Relaxed structures from a DFT study of interstitial O at the Si core of the basal 90° Shockley partial in SiC (P63mc)

They can include metastable forms and reference structures, such as a clean host or a free molecule. Learned potentials proposed many of the starting structures, and made any amorphous part.

The defect in the dipole's cell (C448OSi448, charge -1, net moment 1 μB), relaxed in r2SCAN:
897
Lattice="19.5304 -20.1947 -1.4829 17.7455 20.1947 1.5496 0 0 12.3107" pbc="T T T"
C 7.015 -2.982 -0.085
Si 5.339 -2.253 -0.1
C 19.113 -17.967 -0.012
Si 20.906 -17.341 -0.021
C 15.693 -15.426 0.008
C 20.987 -15.446 -0.002
Si 17.464 -14.801 0.007
Si 22.777 -14.82 0
C 17.502 -12.906 0.021
C 22.817 -12.913 0.022
Si 15.736 -12.279 0.025
Si 21.044 -12.277 0.022
Si 26.388 -12.307 0.043
C 10.427 -10.426 0.029
C 15.737 -10.398 0.037
C 21.057 -10.381 0.036
C 26.401 -10.389 0.047
Si 13.962 -9.786 0.038
Si 19.276 -9.753 0.039
Si 24.624 -9.733 0.042
C 8.649 -7.958 0.006
Si 10.422 -7.365 0.038
Si 26.409 -7.158 0.05
C 31.839 -5.33 0.046
Si 6.939 -4.856 -0.032
Si 28.204 -4.57 0.04
C 33.774 -2.82 0.022
C 28.205 -2.599 0.023
Si 32.011 -2.156 0.024
C 13.942 -7.906 0.051
C 19.258 -7.855 0.052
C 24.624 -7.814 0.05
C 29.987 -7.837 0.059
Si 15.698 -7.261 0.057
Si 21.032 -7.215 0.053
C 10.414 -5.514 0.059
C 15.646 -5.377 0.076
C 20.981 -5.322 0.064
C 26.399 -5.232 0.054
Si 12.14 -4.824 0.079
Si 17.394 -4.725 0.074
Si 22.756 -4.665 0.059
C 12.082 -2.938 0.124
C 17.27 -2.833 0.091
C 22.642 -2.77 0.06
Si 15.474 -2.219 0.108
Si 20.795 -2.174 0.077
Si 26.238 -2.053 0.087
C 15.231 -0.334 0.135
C 20.522 -0.296 0.103
C 25.799 -0.221 0.146
Si 18.729 0.329 0.103
Si 24.016 0.39 0.085
Si 10.319 -2.411 0.151
Si 13.41 0.278 0.186
C 9.891 -0.577 0.446
C 8.307 -0.56 1.099
Si 7.892 -2.394 1.441
C 2.939 -0.316 1.424
Si 4.762 0.295 1.371
C 4.939 2.187 1.435
Si 6.775 2.771 1.439
Si 18.249 -17.332 1.53
C 23.657 -15.466 1.535
C 18.332 -15.439 1.543
Si 14.829 -14.784 1.55
Si 20.111 -14.807 1.541
Si 7.77 -7.356 1.539
C 7.783 -5.499 1.521
C 4.446 -2.875 1.451
Si 2.723 -2.212 1.459
Si 29.229 -2.036 1.546
C 34.914 -0.293 1.539
C 29.658 -0.19 1.464
Si 36.702 0.334 1.53
Si 31.436 0.378 1.517
C 31.6 2.271 1.548
Si 33.367 2.878 1.548
C 6.817 4.68 1.494
C 12.209 9.775 1.55
Si 10.434 10.436 1.545
C 15.807 12.308 1.534
C 21.103 12.285 1.535
Si 17.59 12.933 1.531
Si 22.875 12.886 1.536
Si 12.254 12.968 1.537
C 17.656 14.824 1.514
C 22.914 14.763 1.513
Si 14.121 15.48 1.519
Si 19.444 15.453 1.506
C 19.568 17.35 1.478
Si 17.826 17.997 1.486
C 14.856 -12.898 1.561
C 20.154 -12.907 1.558
C 25.488 -12.939 1.575
Si 13.088 -12.283 1.564
Si 18.384 -12.28 1.562
Si 23.714 -12.285 1.566
C 13.087 -10.414 1.574
C 18.391 -10.39 1.575
C 23.729 -10.378 1.578
Si 11.312 -9.818 1.571
Si 16.614 -9.766 1.579
Si 21.946 -9.743 1.578
Si 27.294 -9.736 1.588
C 11.303 -7.954 1.578
C 16.591 -7.875 1.593
C 21.934 -7.839 1.59
C 27.303 -7.807 1.59
Si 13.055 -7.306 1.592
Si 18.356 -7.239 1.594
Si 23.714 -7.192 1.591
Si 29.09 -7.165 1.589
C 13.02 -5.43 1.614
C 18.299 -5.351 1.609
C 23.674 -5.295 1.599
C 29.11 -5.234 1.584
Si 9.545 -4.922 1.6
Si 14.752 -4.756 1.619
Si 20.06 -4.705 1.607
Si 30.943 -4.66 1.576
Si 25.458 -4.627 1.603
C 14.646 -2.863 1.646
C 19.933 -2.814 1.616
C 31.025 -2.763 1.56
C 25.356 -2.734 1.619
Si 18.119 -2.198 1.627
Si 34.695 -2.187 1.553
Si 23.491 -2.133 1.614
C 17.885 -0.314 1.641
C 23.186 -0.261 1.627
Si 21.39 0.348 1.627
C 10.498 2.084 1.643
C 15.913 2.204 1.635
C 21.223 2.241 1.613
C 26.419 2.382 1.617
Si 12.289 2.77 1.638
Si 17.674 2.843 1.621
Si 22.968 2.883 1.612
Si 28.163 3.002 1.563
C 12.226 4.673 1.596
C 17.595 4.732 1.597
C 22.904 4.769 1.595
C 28.172 4.859 1.566
Si 8.622 5.291 1.558
Si 14.008 5.334 1.593
Si 19.36 5.374 1.594
Si 24.656 5.423 1.591
Si 29.943 5.438 1.564
C 8.634 7.222 1.552
C 13.986 7.24 1.572
C 19.329 7.266 1.576
C 24.636 7.297 1.578
C 29.951 7.311 1.573
Si 12.201 7.865 1.565
Si 17.551 7.884 1.572
Si 22.864 7.897 1.576
Si 28.176 7.907 1.574
C 17.549 9.774 1.555
C 22.856 9.769 1.561
Si 15.777 10.408 1.55
Si 21.089 10.399 1.554
Si 26.397 10.371 1.568
C 9.559 -3.091 1.662
Si 12.863 -2.263 1.671
Si 16.079 0.31 1.663
C 12.561 -0.38 1.752
Si 26.617 0.516 1.772
Si 10.694 0.184 1.885
Si 7.491 0.207 2.748
C 5.623 -0.359 2.881
Si 6.939 -4.856 3.045
C 7.016 -2.982 2.993
Si 5.339 -2.253 2.978
Si 2.082 0.324 2.975
Si 28.788 0.524 2.971
C 7.681 2.106 2.968
C 2.246 2.217 2.995
Si 4.057 2.831 2.983
Si 5.929 5.339 3.034
C 20.298 14.808 3.049
Si 22.077 15.422 3.044
C 16.919 17.361 3.032
C 19.11 -17.968 3.066
Si 20.904 -17.342 3.057
C 15.689 -15.428 3.086
C 20.986 -15.446 3.076
Si 17.461 -14.803 3.085
Si 22.777 -14.82 3.078
C 17.5 -12.907 3.099
C 22.816 -12.914 3.1
Si 15.734 -12.282 3.103
Si 21.043 -12.279 3.1
Si 26.389 -12.306 3.12
C 10.427 -10.429 3.109
C 15.737 -10.4 3.115
C 21.055 -10.383 3.115
C 26.401 -10.388 3.124
Si 13.962 -9.788 3.117
Si 19.275 -9.755 3.118
Si 24.622 -9.735 3.12
C 8.649 -7.959 3.084
C 13.942 -7.907 3.13
C 19.255 -7.858 3.131
C 24.622 -7.818 3.129
C 29.981 -7.825 3.128
Si 10.422 -7.365 3.116
Si 15.698 -7.262 3.135
Si 21.028 -7.221 3.132
Si 26.407 -7.162 3.132
C 10.414 -5.514 3.137
C 20.973 -5.33 3.143
C 31.83 -5.322 3.115
C 26.393 -5.245 3.139
Si 22.745 -4.678 3.143
Si 28.193 -4.561 3.119
C 33.759 -2.816 3.093
C 28.182 -2.591 3.104
Si 31.988 -2.151 3.091
C 32.268 -0.268 3.058
Si 34.053 0.345 3.071
C 34.216 2.238 3.084
C 29.002 2.388 3.089
Si 9.536 2.694 3.135
Si 20.332 2.859 3.148
Si 30.759 2.928 3.086
C 9.521 4.628 3.114
C 14.919 4.713 3.137
C 20.256 4.747 3.132
C 25.534 4.825 3.132
C 30.81 4.808 3.1
Si 11.312 5.299 3.127
Si 16.693 5.359 3.131
Si 22.017 5.387 3.129
Si 27.293 5.451 3.111
C 11.306 7.221 3.106
C 16.662 7.256 3.112
C 21.987 7.273 3.115
C 27.29 7.316 3.113
Si 9.527 7.869 3.092
Si 14.878 7.875 3.109
Si 20.213 7.889 3.111
Si 25.516 7.902 3.116
C 9.537 9.789 3.082
C 14.883 9.772 3.092
C 20.206 9.772 3.095
C 25.51 9.766 3.107
Si 13.107 10.415 3.087
Si 18.438 10.406 3.09
Si 23.739 10.384 3.098
C 13.137 12.323 3.075
C 18.463 12.301 3.072
C 23.742 12.258 3.08
Si 14.929 12.943 3.072
Si 20.239 12.92 3.07
C 14.994 14.836 3.058
Si 16.793 15.465 3.051
C 15.645 -5.377 3.153
Si 12.14 -4.825 3.157
Si 17.394 -4.727 3.152
C 12.082 -2.938 3.201
C 17.271 -2.835 3.166
C 22.618 -2.786 3.152
Si 10.319 -2.411 3.229
Si 15.474 -2.22 3.184
Si 20.788 -2.177 3.156
Si 26.215 -2.051 3.168
C 15.226 -0.335 3.208
C 20.538 -0.296 3.158
Si 18.737 0.328 3.169
Si 24.007 0.373 3.186
C 13.226 2.17 3.188
C 18.578 2.222 3.157
C 23.841 2.268 3.153
Si 14.997 2.821 3.168
Si 25.558 2.956 3.155
C 25.766 -0.22 3.27
Si 13.407 0.277 3.262
C 9.891 -0.577 3.524
C 8.307 -0.56 4.177
Si 4.763 0.295 4.449
C 4.446 -2.876 4.529
Si 7.892 -2.394 4.519
Si 2.724 -2.212 4.537
C 2.941 -0.316 4.502
C 29.665 -0.201 4.518
C 4.939 2.187 4.513
Si 6.775 2.771 4.517
C 18.024 19.893 4.548
Si 18.246 -17.334 4.607
C 23.657 -15.466 4.613
C 18.329 -15.44 4.621
Si 14.825 -14.788 4.628
Si 20.11 -14.808 4.619
C 14.854 -12.902 4.64
C 20.153 -12.908 4.637
Si 13.085 -12.289 4.644
Si 18.382 -12.281 4.64
Si 23.714 -12.285 4.644
Si 11.312 -9.82 4.649
Si 7.77 -7.356 4.616
C 7.783 -5.499 4.599
C 31.023 -2.768 4.634
Si 34.689 -2.187 4.626
Si 29.229 -2.042 4.62
C 34.897 -0.293 4.612
Si 36.694 0.334 4.606
Si 31.425 0.375 4.584
C 31.589 2.268 4.622
Si 33.358 2.876 4.623
Si 28.153 2.998 4.636
C 6.817 4.68 4.571
C 28.17 4.854 4.645
Si 8.622 5.291 4.635
Si 29.94 5.434 4.642
C 8.633 7.222 4.629
Si 12.199 7.866 4.643
Si 17.551 7.884 4.648
C 12.207 9.777 4.627
C 17.55 9.774 4.632
C 22.856 9.768 4.637
Si 10.431 10.441 4.619
Si 15.777 10.408 4.627
Si 21.089 10.399 4.631
Si 26.397 10.37 4.646
C 15.808 12.308 4.612
C 21.104 12.285 4.613
Si 17.591 12.933 4.609
Si 22.876 12.885 4.614
Si 12.251 12.974 4.609
C 17.657 14.824 4.591
C 22.914 14.762 4.591
Si 14.115 15.484 4.592
Si 19.445 15.453 4.584
C 19.57 17.35 4.556
Si 17.827 17.997 4.564
C 25.488 -12.939 4.652
C 13.086 -10.418 4.653
C 18.391 -10.391 4.654
C 23.729 -10.379 4.656
Si 16.614 -9.767 4.657
Si 21.946 -9.744 4.657
Si 27.294 -9.737 4.666
C 11.303 -7.955 4.656
C 16.591 -7.876 4.671
C 21.934 -7.84 4.669
C 27.303 -7.809 4.67
Si 13.055 -7.306 4.67
Si 18.355 -7.239 4.673
Si 23.713 -7.194 4.67
Si 29.089 -7.166 4.665
C 13.02 -5.43 4.692
C 18.298 -5.351 4.688
C 23.672 -5.297 4.681
C 29.108 -5.235 4.656
Si 9.545 -4.923 4.677
Si 14.753 -4.755 4.697
Si 20.059 -4.706 4.685
Si 30.941 -4.662 4.651
Si 25.455 -4.63 4.686
C 9.559 -3.091 4.74
C 14.647 -2.862 4.723
C 19.929 -2.815 4.695
C 25.348 -2.738 4.706
Si 12.863 -2.263 4.749
Si 18.116 -2.197 4.704
Si 23.481 -2.139 4.697
C 17.872 -0.314 4.702
C 23.151 -0.269 4.707
Si 16.073 0.31 4.732
Si 21.364 0.347 4.698
C 10.498 2.084 4.72
C 15.911 2.204 4.707
C 21.215 2.241 4.689
C 26.411 2.384 4.699
Si 12.289 2.77 4.715
Si 17.671 2.844 4.69
Si 22.96 2.884 4.685
C 12.226 4.673 4.674
C 17.594 4.733 4.671
C 22.901 4.769 4.67
Si 14.008 5.334 4.671
Si 19.359 5.374 4.665
Si 24.655 5.419 4.67
C 13.986 7.241 4.65
C 19.328 7.266 4.65
C 24.636 7.294 4.658
C 29.951 7.308 4.651
Si 22.864 7.895 4.651
Si 28.175 7.903 4.655
C 12.563 -0.38 4.83
Si 26.627 0.522 4.839
Si 10.695 0.184 4.963
Si 7.491 0.207 5.826
C 5.624 -0.359 5.959
Si 28.8 0.513 6.001
C 7.681 2.106 6.046
C 19.11 -17.968 6.141
Si 20.904 -17.342 6.133
Si 6.939 -4.856 6.123
C 7.016 -2.982 6.071
Si 5.339 -2.254 6.055
C 32.254 -0.27 6.135
Si 2.081 0.323 6.051
Si 34.044 0.344 6.149
C 2.246 2.216 6.072
Si 4.057 2.831 6.061
Si 5.929 5.338 6.112
C 13.137 12.324 6.148
Si 14.928 12.944 6.147
Si 20.239 12.919 6.148
C 14.992 14.837 6.132
C 20.298 14.808 6.127
Si 22.077 15.422 6.122
Si 16.791 15.466 6.126
C 16.915 17.362 6.106
C 15.686 -15.432 6.164
C 20.986 -15.447 6.153
Si 17.459 -14.804 6.163
Si 22.777 -14.82 6.155
C 17.499 -12.909 6.177
C 22.817 -12.914 6.178
Si 15.732 -12.284 6.18
Si 21.043 -12.278 6.178
Si 26.388 -12.307 6.198
C 10.427 -10.431 6.185
C 15.736 -10.402 6.193
C 21.056 -10.381 6.193
C 26.401 -10.39 6.201
Si 13.962 -9.788 6.194
Si 19.276 -9.753 6.195
Si 24.623 -9.734 6.199
C 8.65 -7.96 6.161
C 13.943 -7.907 6.207
C 19.257 -7.856 6.209
C 24.623 -7.816 6.208
C 29.986 -7.838 6.198
Si 10.422 -7.365 6.193
Si 15.698 -7.261 6.212
Si 21.03 -7.216 6.21
Si 26.409 -7.161 6.213
C 10.414 -5.514 6.215
C 15.646 -5.376 6.231
C 20.977 -5.324 6.223
C 31.835 -5.327 6.187
C 26.397 -5.239 6.222
Si 12.14 -4.824 6.235
Si 17.394 -4.724 6.23
Si 22.752 -4.67 6.226
Si 28.198 -4.573 6.196
C 17.271 -2.832 6.245
C 22.629 -2.778 6.244
C 33.763 -2.817 6.166
C 28.191 -2.602 6.181
Si 20.782 -2.172 6.235
Si 31.995 -2.157 6.161
Si 26.219 -2.053 6.245
C 20.474 -0.297 6.208
Si 18.704 0.329 6.232
C 18.563 2.224 6.229
C 34.209 2.236 6.16
C 23.821 2.276 6.236
C 28.995 2.37 6.163
Si 9.537 2.694 6.213
Si 14.998 2.82 6.245
Si 20.312 2.868 6.216
Si 25.547 2.944 6.233
Si 30.753 2.922 6.163
C 9.522 4.628 6.192
C 14.921 4.712 6.214
C 20.249 4.752 6.204
C 25.53 4.813 6.217
C 30.805 4.801 6.178
Si 11.312 5.298 6.204
Si 16.694 5.358 6.208
Si 22.007 5.4 6.197
Si 27.293 5.433 6.194
C 11.306 7.221 6.183
C 16.663 7.256 6.19
C 21.983 7.281 6.188
C 27.29 7.303 6.194
Si 9.528 7.869 6.168
Si 14.879 7.874 6.186
Si 20.21 7.891 6.187
Si 25.516 7.898 6.195
C 9.537 9.789 6.156
C 14.883 9.772 6.169
C 20.205 9.773 6.172
C 25.511 9.763 6.185
Si 13.107 10.415 6.163
Si 18.437 10.407 6.168
Si 23.739 10.382 6.175
C 18.462 12.301 6.15
C 23.742 12.256 6.157
C 12.082 -2.938 6.279
Si 10.32 -2.411 6.307
Si 15.474 -2.218 6.263
C 15.231 -0.333 6.286
C 25.743 -0.219 6.342
Si 13.41 0.278 6.34
Si 23.944 0.379 6.254
C 13.227 2.171 6.265
C 9.892 -0.577 6.602
C 8.308 -0.56 7.255
Si 4.763 0.295 7.527
C 4.445 -2.876 7.607
Si 7.892 -2.394 7.596
Si 2.723 -2.212 7.614
C 2.939 -0.316 7.579
C 29.595 -0.213 7.607
C 4.939 2.187 7.59
Si 6.775 2.771 7.595
C 6.818 4.68 7.649
C 19.568 17.35 7.633
Si 17.825 17.996 7.64
C 18.021 19.893 7.622
Si 18.248 -17.333 7.683
C 23.657 -15.466 7.69
C 18.331 -15.44 7.697
Si 14.823 -14.795 7.706
Si 20.111 -14.808 7.696
C 14.851 -12.907 7.717
C 20.153 -12.907 7.714
C 25.488 -12.939 7.73
Si 13.084 -12.289 7.718
Si 18.383 -12.28 7.717
Si 23.714 -12.285 7.721
C 13.086 -10.418 7.728
C 18.392 -10.39 7.731
C 23.73 -10.378 7.734
Si 11.312 -9.819 7.726
Si 16.615 -9.766 7.734
Si 21.949 -9.739 7.734
Si 27.295 -9.741 7.743
C 11.303 -7.954 7.733
C 16.592 -7.874 7.748
C 21.94 -7.832 7.746
C 27.307 -7.817 7.745
Si 7.77 -7.356 7.694
Si 13.055 -7.305 7.747
Si 23.723 -7.182 7.749
Si 29.099 -7.187 7.733
C 7.783 -5.499 7.676
C 29.13 -5.276 7.717
Si 30.953 -4.675 7.724
C 31.048 -2.777 7.703
Si 34.69 -2.188 7.702
Si 29.26 -2.091 7.695
C 34.902 -0.294 7.683
C 22.996 -0.25 7.733
Si 36.696 0.333 7.68
Si 21.27 0.355 7.737
Si 31.405 0.373 7.657
C 31.581 2.262 7.699
Si 22.914 2.927 7.744
Si 28.147 2.932 7.73
Si 33.355 2.872 7.701
C 22.884 4.795 7.738
C 28.162 4.807 7.731
Si 8.623 5.291 7.713
Si 14.01 5.333 7.749
Si 19.36 5.375 7.744
Si 24.647 5.42 7.747
Si 29.931 5.415 7.722
C 8.634 7.222 7.707
C 13.987 7.24 7.728
C 19.329 7.266 7.729
C 24.634 7.293 7.735
C 29.945 7.294 7.73
Si 12.201 7.864 7.72
Si 17.551 7.884 7.726
Si 22.862 7.894 7.729
Si 28.173 7.901 7.731
C 12.209 9.774 7.703
C 17.549 9.774 7.709
C 22.855 9.767 7.715
Si 10.434 10.435 7.693
Si 15.776 10.408 7.705
Si 21.089 10.398 7.709
Si 26.397 10.37 7.723
C 15.807 12.309 7.688
C 21.103 12.285 7.69
Si 17.59 12.933 7.686
Si 22.875 12.885 7.691
Si 12.253 12.969 7.683
C 17.656 14.824 7.668
C 22.914 14.762 7.669
Si 14.117 15.482 7.667
Si 19.444 15.453 7.661
Si 18.357 -7.236 7.75
C 13.02 -5.43 7.77
C 18.299 -5.348 7.766
C 23.691 -5.275 7.762
Si 9.545 -4.922 7.755
Si 14.752 -4.754 7.775
Si 20.059 -4.7 7.764
Si 25.486 -4.598 7.779
C 9.559 -3.091 7.817
C 14.647 -2.861 7.801
C 19.927 -2.807 7.776
C 25.426 -2.675 7.831
Si 12.863 -2.262 7.827
Si 18.115 -2.193 7.784
Si 23.489 -2.1 7.792
C 17.879 -0.309 7.791
Si 16.076 0.311 7.816
C 10.499 2.084 7.798
C 15.911 2.205 7.788
C 21.181 2.252 7.757
C 26.39 2.323 7.79
Si 12.29 2.77 7.793
Si 17.67 2.844 7.771
C 12.227 4.673 7.752
C 17.595 4.733 7.75
C 12.564 -0.379 7.908
Si 10.696 0.184 8.041
Si 26.286 0.482 8.002
Si 7.491 0.207 8.903
C 5.623 -0.359 9.036
C 7.015 -2.982 9.148
Si 5.339 -2.254 9.133
O 25.097 0.026 9.055
Si 2.081 0.324 9.128
C 7.681 2.106 9.123
C 2.246 2.216 9.149
Si 4.056 2.831 9.138
C 19.111 -17.968 9.219
Si 20.905 -17.342 9.211
C 15.693 -15.427 9.241
C 20.986 -15.446 9.231
Si 17.464 -14.801 9.239
Si 22.777 -14.82 9.233
C 8.65 -7.959 9.239
Si 6.939 -4.856 9.2
C 33.768 -2.818 9.247
Si 32.001 -2.161 9.245
C 32.263 -0.271 9.203
Si 34.052 0.343 9.218
Si 28.951 0.399 9.232
C 34.213 2.236 9.235
Si 5.929 5.338 9.189
Si 9.529 7.868 9.246
C 9.539 9.788 9.234
C 14.883 9.772 9.246
Si 13.107 10.414 9.24
Si 18.437 10.407 9.245
C 13.136 12.322 9.226
C 18.462 12.301 9.228
C 23.742 12.256 9.235
Si 14.927 12.943 9.224
Si 20.238 12.919 9.225
C 14.992 14.837 9.209
C 20.297 14.808 9.204
Si 22.077 15.422 9.199
Si 16.791 15.465 9.204
C 16.915 17.362 9.184
C 17.501 -12.906 9.253
C 22.817 -12.913 9.255
Si 15.734 -12.282 9.256
Si 21.044 -12.277 9.255
Si 26.389 -12.307 9.276
C 10.427 -10.429 9.261
C 15.737 -10.4 9.269
C 21.057 -10.379 9.27
C 26.402 -10.39 9.28
Si 13.962 -9.788 9.27
Si 19.277 -9.752 9.272
Si 24.624 -9.733 9.275
C 13.943 -7.906 9.284
C 19.258 -7.854 9.286
C 24.628 -7.815 9.284
C 29.985 -7.836 9.283
Si 10.422 -7.365 9.271
Si 15.698 -7.261 9.29
Si 21.033 -7.213 9.287
Si 26.415 -7.167 9.287
C 10.414 -5.514 9.292
C 15.646 -5.376 9.309
C 20.98 -5.32 9.299
C 26.426 -5.252 9.294
C 31.837 -5.331 9.268
Si 12.14 -4.824 9.312
Si 17.394 -4.723 9.308
Si 22.753 -4.661 9.299
Si 28.262 -4.644 9.275
C 17.271 -2.831 9.324
C 22.621 -2.769 9.312
C 28.349 -2.765 9.263
Si 15.474 -2.218 9.341
Si 20.783 -2.164 9.314
Si 26.562 -2.056 9.327
C 20.506 -0.282 9.325
Si 18.716 0.332 9.332
Si 23.621 0.527 9.283
C 13.228 2.171 9.344
C 18.565 2.225 9.315
C 28.992 2.296 9.263
C 23.74 2.364 9.306
Si 9.537 2.694 9.29
Si 14.999 2.821 9.325
Si 20.313 2.867 9.306
Si 25.524 2.934 9.327
Si 30.752 2.902 9.25
C 9.522 4.628 9.27
C 14.921 4.712 9.293
C 20.25 4.752 9.289
C 25.521 4.806 9.291
C 30.8 4.785 9.258
Si 11.313 5.298 9.282
Si 16.695 5.358 9.287
Si 22.006 5.399 9.286
Si 27.286 5.433 9.266
C 11.307 7.22 9.261
C 16.664 7.256 9.268
C 21.983 7.28 9.271
C 27.286 7.303 9.267
Si 14.88 7.874 9.264
Si 20.21 7.891 9.267
Si 25.515 7.901 9.27
C 20.205 9.773 9.251
C 25.51 9.765 9.262
Si 23.738 10.382 9.253
C 12.082 -2.938 9.357
Si 10.32 -2.411 9.384
C 15.232 -0.333 9.367
C 27.279 -0.254 9.401
Si 13.41 0.278 9.419
C 9.892 -0.577 9.679
C 8.307 -0.56 10.332
Si 4.762 0.295 10.604
C 4.445 -2.875 10.684
Si 7.892 -2.394 10.674
Si 2.723 -2.212 10.692
C 2.939 -0.316 10.657
C 4.939 2.187 10.668
Si 6.775 2.771 10.672
C 6.817 4.68 10.727
C 17.655 14.825 10.746
C 22.914 14.762 10.746
Si 14.118 15.481 10.747
Si 19.444 15.453 10.739
C 19.568 17.35 10.711
Si 17.825 17.996 10.718
C 18.021 19.893 10.699
Si 18.253 -17.331 10.763
C 23.658 -15.466 10.768
C 18.333 -15.438 10.775
Si 14.834 -14.779 10.783
Si 20.112 -14.806 10.774
C 14.858 -12.896 10.795
C 20.154 -12.906 10.791
C 25.489 -12.939 10.808
Si 13.088 -12.284 10.796
Si 18.384 -12.279 10.794
Si 23.714 -12.284 10.799
C 13.087 -10.414 10.806
C 18.392 -10.389 10.808
C 23.73 -10.378 10.811
Si 11.312 -9.818 10.803
Si 16.615 -9.765 10.811
Si 21.949 -9.739 10.811
Si 27.295 -9.741 10.822
C 11.303 -7.954 10.81
C 16.592 -7.874 10.825
C 21.941 -7.831 10.823
C 27.308 -7.816 10.826
Si 7.77 -7.356 10.771
Si 13.055 -7.305 10.824
Si 18.357 -7.237 10.827
Si 23.724 -7.181 10.823
Si 29.1 -7.186 10.831
C 7.783 -5.499 10.754
C 13.02 -5.43 10.847
C 18.299 -5.348 10.842
C 23.694 -5.273 10.83
C 29.134 -5.275 10.833
Si 9.545 -4.922 10.833
Si 20.06 -4.7 10.84
Si 30.961 -4.681 10.814
Si 25.488 -4.593 10.816
C 31.07 -2.79 10.805
C 25.432 -2.66 10.804
Si 34.691 -2.187 10.784
Si 23.515 -2.103 10.822
Si 29.299 -2.088 10.794
C 34.901 -0.293 10.763
C 29.766 -0.234 10.756
Si 36.696 0.334 10.758
Si 31.49 0.37 10.775
C 31.605 2.266 10.784
Si 33.369 2.878 10.78
Si 28.164 2.986 10.8
C 12.227 4.673 10.83
C 17.596 4.733 10.831
C 22.888 4.797 10.839
C 28.171 4.844 10.796
Si 8.623 5.291 10.791
Si 14.01 5.333 10.827
Si 19.361 5.375 10.827
Si 24.648 5.425 10.828
Si 29.941 5.431 10.798
C 8.634 7.222 10.784
C 13.987 7.24 10.806
C 19.329 7.266 10.809
C 24.635 7.297 10.811
C 29.949 7.305 10.806
Si 12.201 7.864 10.798
Si 17.551 7.884 10.805
Si 22.862 7.896 10.809
Si 28.174 7.903 10.806
C 12.209 9.774 10.782
C 17.549 9.774 10.787
C 22.855 9.768 10.794
Si 10.434 10.436 10.774
Si 15.776 10.408 10.783
Si 21.088 10.399 10.787
Si 26.397 10.371 10.8
C 15.806 12.309 10.766
C 21.103 12.285 10.768
Si 17.589 12.933 10.764
Si 22.875 12.885 10.769
Si 12.253 12.967 10.764
Si 14.752 -4.755 10.852
C 9.559 -3.091 10.895
C 14.646 -2.861 10.879
C 19.929 -2.808 10.852
Si 12.863 -2.263 10.905
Si 18.116 -2.194 10.863
C 17.882 -0.31 10.877
C 23.121 -0.238 10.871
Si 16.078 0.311 10.897
Si 21.33 0.356 10.883
C 10.499 2.084 10.876
C 15.912 2.205 10.868
C 21.195 2.25 10.855
C 26.417 2.351 10.856
Si 12.29 2.77 10.871
Si 17.672 2.845 10.854
Si 22.924 2.928 10.865
C 12.563 -0.379 10.986
Si 10.696 0.184 11.118
Si 26.805 0.534 11.083
Si 7.491 0.207 11.981
C 5.623 -0.359 12.114
Si 2.081 0.324 12.206
Si 28.881 0.549 12.217
C 7.681 2.106 12.201
C 2.246 2.217 12.227
Si 4.057 2.831 12.216
C 32.302 -0.273 12.312
Si 34.072 0.345 12.313
C 34.221 2.239 12.317
C 29.032 2.409 12.331
Si 30.78 2.942 12.327
C 9.521 4.628 12.347
C 30.819 4.817 12.333
Si 5.929 5.339 12.267
Si 27.294 5.447 12.342
C 11.307 7.221 12.339
C 16.663 7.256 12.346
C 27.29 7.313 12.344
Si 9.529 7.869 12.324
Si 14.879 7.874 12.342
Si 20.21 7.892 12.346
Si 25.516 7.903 12.348
C 9.539 9.788 12.314
C 14.883 9.772 12.325
C 20.205 9.774 12.329
C 25.51 9.767 12.34
Si 13.107 10.415 12.319
Si 18.437 10.407 12.323
Si 23.738 10.383 12.331
C 13.136 12.323 12.307
C 18.462 12.302 12.305
C 23.742 12.257 12.313
Si 14.927 12.943 12.303
Si 20.238 12.92 12.303
C 14.992 14.837 12.289
C 20.297 14.808 12.282
Si 22.077 15.422 12.277
Si 16.791 15.465 12.283
C 16.916 17.362 12.263
C 13.227 2.171 12.422
C 18.572 2.223 12.396
C 23.837 2.281 12.377
Si 9.536 2.694 12.368
Si 14.999 2.82 12.403
Si 20.32 2.865 12.393
Si 25.559 2.954 12.39
C 14.921 4.712 12.371
C 20.253 4.751 12.371
C 25.534 4.822 12.362
Si 11.312 5.298 12.359
Si 16.694 5.358 12.366
Si 22.009 5.401 12.374
C 21.983 7.282 12.353
C 18.021 19.893 13.778
